ordered RuGe0.5Si0.5 [P21, monoclinic], under biaxial strain of -1.2% in the (010) plane by r2SCAN+rVV10 => energy relative to the unstrained cell 3.606 meV/atom, mean in-plane stress, positive in tension -3.571 GPa
LiLuCl4 [I41/a, tetragonal], under biaxial strain of +1.2% in the (100) plane by r2SCAN meta-GGA => energy relative to the unstrained cell 1.562 meV/atom, mean in-plane stress, positive in tension 0.782 GPa
Ni5Cu2Au2 [Immm], -1% biaxial strain in the (001) plane by PET-OMat-S (machine-learned potential) => energy relative to the unstrained cell 2.056 meV/atom, mean in-plane stress, positive in tension -2.615 GPa
Ti2FeCo2 [Immm, orthorhombic], uniaxial strain ε = -1% along [001] by SevenNet-l3i5 (machine-learned potential) => energy relative to the unstrained cell 0.668 meV/atom, uniaxial stress, positive in tension -1.575 GPa
Cd2Hg2STe3 [P3m1, trigonal], (0001) biaxial strain, ε∥ = +1%, ε⊥ = 0 by r2SCAN meta-GGA => energy relative to the unstrained cell 1.917 meV/atom, mean in-plane stress, positive in tension 0.912 GPa
NaBaHgBi [F-43m, cubic], under biaxial strain of +0.5% in the (111) plane by DFT (PBEsol) => energy relative to the unstrained cell 0.141 meV/atom, mean in-plane stress, positive in tension 0.208 GPa
tetragonal zircon bismuth vanadate [I41/amd, tetragonal], uniaxial strain ε = +1.5% along [001] by DFT (PBEsol) => energy relative to the unstrained cell 2.056 meV/atom, uniaxial stress, positive in tension 3.113 GPa
W4Ta3Mo9 [Pm-3m, cubic], (110) biaxial strain, ε∥ = +2.4%, ε⊥ = 0 by PET-OMAD-S (machine-learned potential) => energy relative to the unstrained cell 30.71 meV/atom, mean in-plane stress, positive in tension 12.35 GPa
NbAu2 [P6/mmm], -4.5% biaxial strain in the (11-20) plane by PET-MAD-S 1.6 (machine-learned potential) => energy relative to the unstrained cell 75.60 meV/atom, mean in-plane stress, positive in tension -18.27 GPa
ditungsten carbide [P-31m, trigonal], under biaxial strain of -1% in the (11-20) plane by MACE-MPA-0 (machine-learned potential) => energy relative to the unstrained cell 4.353 meV/atom, mean in-plane stress, positive in tension -5.548 GPa
Lu2C2N4O [C2/c, monoclinic], (001) biaxial strain, ε∥ = -1.5%, ε⊥ = 0 by r2SCAN meta-GGA => energy relative to the unstrained cell 5.899 meV/atom, mean in-plane stress, positive in tension -4.834 GPa
PtHgF6 [R-3, rhombohedral], uniaxial strain ε = -1.6% along [0001] by DFT (PBEsol) => energy relative to the unstrained cell 0.324 meV/atom, uniaxial stress, positive in tension -0.387 GPa
Al5InP2As4 [P3m1, trigonal], uniaxial strain ε = +2% along [1-100] by PET-OMAD-S (machine-learned potential) => energy relative to the unstrained cell 2.655 meV/atom, uniaxial stress, positive in tension 1.876 GPa
Cd2TaN3 [C2/m], +0.8% uniaxial strain along [100] by DFT (PBEsol) => energy relative to the unstrained cell 0.485 meV/atom, uniaxial stress, positive in tension 1.557 GPa
La2Ir4GeSi3 [P-4m2, tetragonal], under biaxial strain of -1.2% in the (001) plane by DFT (PBEsol) => energy relative to the unstrained cell 4.458 meV/atom, mean in-plane stress, positive in tension -3.287 GPa
PbGe3O8 [C2/m, monoclinic], [010] axis strained by +1.6%, remaining dimensions unchanged by DFT (PBEsol) => energy relative to the unstrained cell 3.254 meV/atom, uniaxial stress, positive in tension 6.600 GPa